DFT results

compound & symmetry & system & theory & remark & result \\
\hline
zircon-type ZrSiO4 & - & Fe-on-Si substitution, with the pure elements as reservoirs & r2SCAN with HSE06 band edges & not checked against measurements & defect formation energy with EF halfway between the VBM and CBM 5.36 eV; favoured charge state with the Fermi energy at the middle of the band gap -1 e \\
ordered Hf0.5Zr0.5O2 & P2_1 & interstitial Fe atom, an ordered alloy, with the pure elements as reservoirs & hybrid DFT (HSE06) & a lower state may be missing; a hybrid suits this metal reservoir poorly; not checked against measurements & defect formation energy with EF halfway between the VBM and CBM 2.48 eV; favoured charge state with the Fermi energy at the middle of the band gap 2 e; formation energy at the VBM for charge state +4 -6.46 eV; formation energy at the VBM for charge state +3 -5.29 eV; formation energy at the VBM for charge state +2 -3.25 eV; formation energy at the VBM for charge state +1 -0.04 eV \\
zinc blende ZnS & - & Cd-on-Zn substitution, with the pure elements as reservoirs & hybrid DFT (HSE06) & not checked against measurements & defect formation energy with EF halfway between the VBM and CBM 0.65 eV; favoured charge state with the Fermi energy at the middle of the band gap 0.00 e; formation energy at the VBM for charge state 0 0.65 eV \\
antiferroelectric PbZrO3 & - & Sc-on-Zr substitution, with the pure elements as reservoirs & r2SCAN with HSE06 band edges & not checked against measurements & defect formation energy with EF halfway between the VBM and CBM 0.74 eV; favoured charge state with the Fermi energy at the middle of the band gap -1 e \\
Mg3CdTe4 & P-43m & Zr on Mg's site, an ordered alloy, with the pure elements as reservoirs & rev-vdW-DF2 with HSE06 band edges & not checked against measurements & defect formation energy with EF halfway between the VBM and CBM 1.69 eV; favoured charge state with the Fermi energy at the middle of the band gap 1 e \\
tetragonal ordered In0.5Al0.5P & P-4m2 & Rh-on-Al substitution, with the pure elements as reservoirs & hybrid DFT (HSE06) & a hybrid suits this metal reservoir poorly; not checked against measurements & defect formation energy with EF halfway between the VBM and CBM 1.91 eV; favoured charge state with the Fermi energy at the middle of the band gap -1 e; formation energy at the VBM for charge state +2 1.51 eV; formation energy at the VBM for charge state -1 3.04 eV; formation energy at the VBM for charge state -2 4.94 eV \\
cubic ordered Mg0.25Zn0.75Se & P-43m & interstitial F atom, an ordered alloy, with the pure elements as reservoirs & hybrid DFT (HSE06) & a lower state may be missing; not checked against measurements & defect formation energy with EF halfway between the VBM and CBM -2.26 eV; favoured charge state with the Fermi energy at the middle of the band gap -1 e; formation energy at the VBM for charge state +1 -2.17 eV; formation energy at the VBM for charge state -1 -0.94 eV \\
cubic BN & - & Li-on-B substitution, with the pure elements as reservoirs & hybrid DFT (HSE06) & not checked against measurements & defect formation energy with EF halfway between the VBM and CBM 4.43 eV; favoured charge state with the Fermi energy at the middle of the band gap -2 e; formation energy at the VBM for charge state +1 7.05 eV; formation energy at the VBM for charge state 0 7.51 eV; formation energy at the VBM for charge state -1 8.51 eV; formation energy at the VBM for charge state -2 10.22 eV \\